Compound	Space group	Case	Functional	Remark	Defect formation enthalpy ΔHf [eV]	measured
wurtzite AlAs	P63mc	neutral Al interstitial, 48-atom cell, As-rich	WC	doubtful: it includes the strain energy of another functional's geometry	4.16	-
B20 AlPt	P2₁3, no. 198	neutral aluminum vacancy, 32-atom supercell, Pt-rich conditions	r2SCAN	-	0.96	-
Zn₅S₂Te₃	Cm, no. 8	neutral zinc antisite on the tellurium site (site 3 of 3), relative to the pure elements, supercell of 30 atoms	r2SCAN	-	3.42	-
Sc₄InN₅	R3̄m, no. 166	neutral nitrogen vacancy (site 2 of 3), relative to the pure elements, supercell of 30 atoms	PBEsol	-	3.56	-
MgCdZn₄O₆	P3m1, no. 156	neutral zinc vacancy (site 1 of 4), relative to the pure elements, supercell of 36 atoms	SevenNet-0+D3(BJ) (machine-learned potential)	-	5.47	-
Sn₃SiS₈	-	neutral sulfur vacancy (site 2 of 3) in a sheet, relative to the pure elements, supercell of 24 atoms	PET-OMat-S (machine-learned potential)	-	1.24	-
HfTa₂NbC₄	P2/m, no. 10	neutral tantalum vacancy (site 2 of 2), relative to the pure elements, supercell of 32 atoms	PET-OMAD-S (machine-learned potential)	-	5.64	-
W	Im3̄m, no. 229	neutral boron at an interstitial site, relative to the pure elements, supercell of 32 atoms	MS2	doubtful: it includes the strain energy of another functional's geometry	2.15	-
Cd₅S₃SeTe	Cm, no. 8	neutral cadmium vacancy (site 4 of 5), relative to the pure elements, supercell of 30 atoms	SevenNet-l3i5 (machine-learned potential)	-	2.99	-
SnC	P6₃mc, no. 186	neutral carbon vacancy (site 1 of 2), 32-atom supercell, C-rich conditions	PBEsol	-	0.45	-
hcp Ir	P63/mmc	neutral Ir vacancy, 36-atom cell, from the pure elements	GFN1-xTB (tight binding)	-	-0.31	Ir (Fm-3m): vacancy formation energy 1.97 eV
Bi₃SbSTe₅	P1, no. 1	neutral oxygen at an interstitial site, relative to the pure elements, supercell of 30 atoms	PBE+D3(BJ)	-	-0.72	-
BaGa₄Se₇	Pc, no. 7	neutral gallium vacancy (site 1 of 4), relative to the pure elements, supercell of 24 atoms	PBEsol+D3	doubtful: it includes the strain energy of another functional's geometry	3.19	-
Ti₄CN₃	Cmmm, no. 65	neutral carbon vacancy, relative to the pure elements, supercell of 32 atoms	PBE	-	0.98	-
InGaB₂N₄	I4̄, no. 82	neutral indium antisite on the boron site (site 2 of 2), relative to the pure elements, supercell of 32 atoms	PBEsol	-	5.52	-
Sn₄GeS₃Te₂	Cm, no. 8	neutral germanium interstitial, relative to the pure elements, supercell of 30 atoms	MACE-MPA-0 (machine-learned potential)	-	0.67	-
B1 MgO	-	neutral lithium at an interstitial site, 54-atom supercell, Mg-rich conditions	WC	doubtful: it includes the strain energy of another functional's geometry	4.80	-
GaScN2	P-4m2	neutral Ga vacancy, 32-atom cell, from the pure elements	PBE	-	6.70	-
hexagonal WSi2	P6222	neutral H interstitial, 27-atom cell, W-rich	SevenNet-l3i5+D3(BJ) (machine-learned potential)	-	1.42	-
Sc₂AlGaN₄	P4/mmm, no. 123	neutral aluminum antisite on the gallium site, relative to the pure elements, supercell of 32 atoms	LAK	doubtful: it includes the strain energy of another functional's geometry	-1.85	-
SnSi4Ge5	I-4m2	neutral Ge vacancy (site 1 of 3), 30-atom cell, from the pure elements	r2SCAN	-	1.50	-
Si₃C	P4̄m2, no. 115	neutral silicon vacancy (next to 2 C), 32-atom supercell, C-rich conditions	PBE	-	1.22	-
In₂Al₃Sb₅	P1, no. 1	neutral antimony vacancy (site 5 of 5), relative to the pure elements, supercell of 30 atoms	PBEsol	doubtful: it includes the strain energy of another functional's geometry	3.19	-
PtSeTe	P3m1, no. 156	neutral tellurium vacancy, relative to the pure elements, supercell of 27 atoms	vdW-DF-C09	doubtful: it includes the strain energy of another functional's geometry	2.54	-
MoSSe	P6̄m2, no. 187	neutral molybdenum antisite on the sulfur site, (0001) biaxial strain ε = +2%, 24-atom cell, relative to the pure elements	LDA	doubtful: it includes the strain energy of another functional's geometry	5.79	-
Hf₂GeSiO₈	I4̄, no. 82	neutral oxygen interstitial, relative to the pure elements, supercell of 24 atoms	PBE	doubtful: it includes the strain energy of another functional's geometry	2.94	-
LaYH₆O₆	P6̄, no. 174	neutral lithium at an interstitial site, relative to the pure elements, supercell of 28 atoms	PBEsol	-	0.50	-
MgRuSn₄	I4/mcm, no. 140	neutral magnesium interstitial, relative to the pure elements, supercell of 24 atoms	SevenNet-l3i5 (machine-learned potential)	-	1.29	-
Cu2ScGaO4	P-3m1	neutral Ga vacancy, 32-atom cell, from the pure elements	PBE	-	6.15	-
theophrastite (H₂NiO₂)	-	neutral oxygen vacancy, (0001) biaxial strain ε = +0.75%, 45-atom cell, relative to the pure elements	rev-vdW-DF2	-	3.40	-
rock-salt NaCl	-	neutral chlorine vacancy, 32-atom supercell, Cl-rich conditions	PBE	-	4.65	-
SnGe₄	Cm, no. 8	neutral tin vacancy, 30-atom supercell, Ge-rich conditions	r2SCAN	doubtful: it includes the strain energy of another functional's geometry	2.93	-